Computed values

InRu3Zr2 [P4/mmm] (fixed Ta2Ru3In cell) was studied in r2SCAN, where its mean density of states in a window of roughly ±0.2 eV centred on E_F equals 0.340 states/eV per atom, its directionally averaged bare plasma frequency equals 4.894 eV, its ab-plane unscreened plasma frequency equals 4.977 eV, its c-axis Drude plasma frequency equals 4.725 eV, its orientationally averaged ρλ figure of merit equals 14.46 10⁻¹⁶ Ω m² and its product of resistivity and electron mean free path in the ab plane equals 14.79 10⁻¹⁶ Ω m². Within BLYP, CoScH6 [R-3m] is found to have a mean atomic volume of 6.8 Å³/atom. Within r2SCAN+rVV10, Ca3Ta2O8 [R-3m] (remark: doubtful) is found to have a hole conductivity effective mass (directional harmonic mean) of 2.537 m0. Within HSE06, NbCr2C2 [R-3m] is found to have a mean atomic volume of 10.2 Å³/atom. PtHgCl6 [C2/m] (uniaxial strain ε = +3% along [001]) was studied in rVV10, where its mean atomic volume equals 25.2 Å³/atom. Sc2SrTe4 [P2/m] was studied in HSE06, where its hole conductivity effective mass (directional harmonic mean) equals 0.278 m0. W3Ge4 [I4/mmm] was studied in r2SCAN, where its lowest ω_opt(Γ) (< 0 if imaginary) equals 109.9 cm⁻¹. Hf2PbGeO8 [Cmm2] was studied in AM05 (remark: doubtful: it includes the strain energy of another functional's geometry), where its formation energy equals -2.24 eV/atom. ZnCdSeTe [Pmm2] ((001) in-plane biaxial strain of +1%) was studied in LDA, where its calculated direct gap E_g,dir equals 0.326 eV. Within LDA, Cu3Ca [R-3m] is found to have a mean atomic volume of 16.9 Å³/atom. Within r2SCAN, W2IrRu [P4/mmm] is found to have a mean atomic volume of 14.8 Å³/atom. Al2In2PSbAs2 [Pm] was studied in HSE03+SOC, where its mean atomic volume equals 26.4 Å³/atom.